compound; symmetry; method; computed VBM–CBM gap [eV]
triclinic Ca3AlV12O32; P1; HSE06; 1.83